DFT results

[DFT-r2SCAN] SrSc2O4 (Cmcm): lattice contribution to the thermal conductivity along a at room temperature (Boltzmann transport, r2SCAN functional) = 11.27 W/m-K, phonon thermal conductivity along b at room temperature from r²SCAN Boltzmann transport calculations = 6.90 W/m-K, c-axis κ_lat at room temperature from first-principles Boltzmann transport (r²SCAN) = 7.89 W/m-K, Λ_50 at room temperature (phonon BTE, r2SCAN) = 32.3 nm, isotopically pure average lattice thermal conductivity at room temperature (r2SCAN, BTE) = 8.71 W/m-K, proportion of heat-carrying phonon scattering due to four-phonon interactions in an r2SCAN BTE calculation at room temperature = 5.9 %
[Boltzmann equation in r2SCAN] neodymium gallium telluride (Nd3GaTe2) (C2/m, monoclinic), temperature: 300: average phonon broadening relative to mode frequency at room temperature from the BTE with the r2SCAN functional = 0.55 %, off-diagonal share of the lattice thermal conductivity at room temperature from r2SCAN Boltzmann transport = 2.93 %
[DFT-HSE06] C2 La1 Na1 O6 (Pmc2_1, orthorhombic): calculated smallest direct gap = 6.69 eV, calculated band-gap energy (incl. SOC) = 6.60 eV, density ρ = 3.88 g/cm^3, energy relative to competing phases = -18 meV per atom
[DFT-r2SCAN] Ge1 O4 Ti1 (I4_1md, tetragonal): density ρ = 5.16 g/cm^3, energy relative to competing phases = 49 meV per atom, E_coh = 5.82 eV per atom
[r2SCAN+rVV10 with independent particles and HSE06's gap, where absorption reaches 1 per μm] manganese indium fluoride (MnIn2F6) (P-1, triclinic) (remark: by direct transitions alone, 0.27 eV above the indirect gap): threshold energy hν for an absorption coefficient of 1 per micron = 3.83 eV
[DFT-r2SCAN] hafnium zinc oxide (Hf3ZnO) (Cmcm, orthorhombic), (001) facet: γ_surf = 2.0 J/m2
[DFT-r2SCAN] Sr-Ca-Ga compound SrCa2Ga4 (Immm, orthorhombic): formation energy per atom = -0.6 eV per atom
[DFT-r2SCAN] beryllium indium gallium selenide (BeInGaSe4) (I-4, tetragonal): density ρ = 5.02 g/cm^3, energy relative to competing phases = 2 meV per atom, E_coh = 3.51 eV per atom
[DFT-HSE06] imiterite (Ag2HgS2): calculated electronic band gap = 1.5 eV
[r2SCAN, harmonic] potassium barium oxide (K2BaO2) (P-3m1, trigonal): r2SCAN frequency of the lowest optical mode at Γ (negative values denote imaginary frequencies) = 62 cm⁻¹, max. phonon frequency at q = 0 (r2SCAN, without NAC) = 344 cm⁻¹, DFT (r2SCAN) frequency of the lowest-lying period-doubling lattice mode (imaginary taken as negative) = 12 cm⁻¹, softest unstable phonon frequency calculated with the r2SCAN functional (negative, or 0 if there is none) = 0 cm⁻¹, r²SCAN maximum phonon frequency ω_max = 400 cm⁻¹, mode-averaged phonon frequency ω_avg from the r2SCAN meta-GGA = 167 cm⁻¹
[DFT-r2SCAN] ZnSnN2 (P3m1) (remark: without LO-TO splitting): highest optical phonon frequency at Γ = 687 cm⁻¹
[DFT-r2SCAN] iron mononitride (F-43m, cubic): largest atom-resolved magnetic moment = 3.18 Bohr magnetons, μ_0M = 0.00 T, E(lowest non-FM order) − E(FM) = -275 meV per magnetic atom
[r2SCAN+rVV10] Be5 Se2 Te3 (I-4m2, tetragonal): total magnetic moment per atom = 0.0 μ_B/atom
[DFT-r2SCAN] thorium copper silicide (Th3Cu4Si4) (Immm, orthorhombic): formation energy per atom = -0.7 eV per atom
[DFT-r2SCAN] SrPdIn2 (Cmcm): density ρ = 7.11 g/cm^3, energy relative to competing phases = -28 meV per atom, E_coh = 3.37 eV per atom, electronic DOS g(E_F) = 0.40 per eV per atom
[HSE06 without dispersion (on r2SCAN+D4's structures)] tetradymite-type Bi2Te2Se (R-3m), scheme: MBD-FI, parts: layers: exfoliation energy E_exf at the HSE06 level with no vdW term = 1.4 meV Å⁻²
[DFT-r2SCAN] Re-Rh compound Re3Rh (P6_3/mmc, hexagonal), (11-20) facet: workfunction = 4.6 eV
[Boltzmann equation in r2SCAN] MgGe(BO3)2 (R-3): off-diagonal share of the lattice thermal conductivity at room temperature from r2SCAN Boltzmann transport = 1.50 %, κ_L anisotropy (max/min) at room temperature from the r²SCAN phonon BTE = 1.70, minimum over directions of the lattice thermal conductivity κ_l at room temperature from r2SCAN Boltzmann transport = 13.15 W/m-K, average phonon broadening relative to mode frequency at room temperature from the BTE with the r2SCAN functional = 0.74 %, Tr(κ_L)/3 (r2SCAN, T = 300 K) = 19.25 W/m-K
[DFT-HSE06] titanyl sulfate (Pna2_1, orthorhombic): calculated electronic band gap = 4.2 eV
[DFT-r2SCAN] high-temperature barium germanate: calculated electronic band gap = 4.4 eV
[DFT-r2SCAN] zirconium tantalum silicide (ZrTaSi) (Pnma, orthorhombic): plasma energy ħω_p (r2SCAN) = 3.25 eV, line resistivity at 8 nm linewidth and 300 K (square cross-section, r2SCAN) = 35.3 uOhm cm, ρ_ph(77 K) from Ziman's formula with r2SCAN = 4.00 uOhm cm, r2SCAN Drude scattering time τ at room temperature = 14.6 fs, r2SCAN phonon-limited TCR at room temperature = 0.383 % per K, resistivity anisotropy ρ_max/ρ_min = 2.47
[DFT-r2SCAN] Sc5PS4 (Immm): r2SCAN resistivity of a square wire of width 8 nm at room temperature, including any spin-orbit correction = 33.6 uOhm cm, Drude relaxation time at room temperature (r2SCAN, with any spin-orbit correction) = 5.7 fs, phonon contribution to the resistivity at 77 K from Ziman's formula with the r2SCAN functional and any spin-orbit coupling (SOC) correction = 3.55 uOhm cm, ω_p (r2SCAN + SOC correction, if any) = 5.75 eV, (1/ρ)(dρ/dT) of the phonon-limited resistivity at room temperature in r2SCAN with any SOC correction = 0.371 % per K, resistivity anisotropy ρ_max/ρ_min = 1.05
[r2SCAN+rVV10] Ca-Pd-In compound CaPdIn4 (Cmcm, orthorhombic): density ρ = 7.22 g/cm^3, energy relative to competing phases = 10 meV per atom, E_coh = 3.41 eV per atom, electronic DOS g(E_F) = 0.31 per eV per atom
[DFT-HSE06] La6Sn3N2 (I4/mmm): density ρ = 6.16 g/cm^3, energy relative to competing phases = 2 meV per atom
[time-dependent r2SCAN] vanadium molybdenum manganese boride (V2MoMnB4) (Pmm2, orthorhombic): position of the main maximum of −Im(1/ε) in TD-DFT = 24.7 eV
[DFT-r2SCAN] Mg-Co-Al compound Mg2CoAl8 (P4/mmm, tetragonal): total magnetic moment per atom = 0.0 μ_B/atom
[DFT-r2SCAN] scandium magnesium oxide (Sc2MgO) (R-3m, rhombohedral): B_0 = 81 GPa
[Boltzmann equation in r2SCAN+rVV10] magnesium mercury telluride (MgHgTe2) (R3m, rhombohedral): off-diagonal share of the lattice thermal conductivity at room temperature from r2SCAN Boltzmann transport = 5.16 %, κ_lat anisotropy (most conductive over least conductive direction) at room temperature in r2SCAN with a dispersion correction = 1.66, vdW-corrected r2SCAN phonon thermal conductivity κ_ph in the direction of poorest heat conduction at room temperature = 1.05 W/m-K, r2SCAN+vdW average phonon linewidth-to-frequency ratio at room temperature = 5.7 %, directionally averaged lattice thermal conductivity κ_L at room temperature from the r2SCAN phonon BTE = 1.52 W/m-K
[DFT-r2SCAN] Ca-Gd-Pt compound CaGdPt4 (F-43m, cubic), (110) facet: workfunction = 3.9 eV
[DFT-r2SCAN] calcium gallium germanide (Ca2Ga3Ge) (Pmm2, orthorhombic): width of the hyperbolic energy window = 0.00 eV, chroma √(a*² + b*²) = 9, CIELAB L* = 75.6, color coordinate a* = -9, b* value = 2, lowest plasma energy ħω_p over all polarisations = 3.25 eV
[Boltzmann equation in r2SCAN, with Sr's mass set to 23] SrAl2O4 (P21/c), temperature: 300, mass of: Sr, mass: 23.0: share of κ_lat due to interband phonon tunnelling at room temperature (r2SCAN, Boltzmann equation, mass substitution on one element) = 26.60 %, four-phonon contribution to the total scattering rate of heat-carrying phonons at room temperature with one element's mass modified (BTE, r2SCAN) = 11.3 %, phonon MFP at 50% κ_L accumulation at room temperature from the r2SCAN BTE with the atomic mass of one element modified = 28.4 nm, r2SCAN phonon thermal conductivity in the a direction at room temperature from Boltzmann transport theory with one element's mass artificially altered = 3.13 W/m-K, b-axis lattice thermal conductivity at room temperature (BTE, r2SCAN) with the atomic mass of one element changed = 3.45 W/m-K, lattice thermal conductivity along the c axis at room temperature (BTE, r2SCAN, one element's mass modified) = 3.20 W/m-K
[DFT-r2SCAN] Ag-Zn-In compound Ag6ZnIn2 (P4_2/mnm, tetragonal), (301) facet: workfunction = 4.5 eV